| Crystal | Symmetry | Case | Method | Result |
|---|---|---|---|---|
| Si24Se47S | P1 | (-211) slab | r2SCAN+rVV10 | specific surface energy 0.14 J/m^2 |
| Mn2Al2B | Cmcm | (010) slab | r2SCAN | vacuum work function 3.98 eV |
| Hf2CuP | P21/m | - | r2SCAN | elongation of the equilibrium crystal habit 1.04; ECS flatness 1.09; average surface energy of the equilibrium crystal shape 1.823 J/m^2; formation energy ΔE_f for a 5 nm crystallite -0.615 eV/atom; degree of sphericity of the equilibrium crystal habit 0.90 |
| Hf15OsGe16 | Cm | - | PBEsol | elastic shear modulus 59 GPa; Young modulus 156 GPa |
| NaLi2PS4 | I-42m | - | an optimally tuned hybrid | calculated E_g 4.60 eV |
| Ti2Ga5 | P4/mbm | (201) slab | r2SCAN | specific surface energy 1.47 J/m^2 |
| Ru2MoAl | Fm-3m | - | r2SCAN | mean atomic volume 14.1 Å^3/atom |
| Ag2MgSnSe4 | I-42m | - | r2SCAN+rVV10 | D_calc 5.19 g/cm3; energy above the convex hull of competing phases 32 meV atom⁻¹; energy of cohesion 3.35 eV/atom |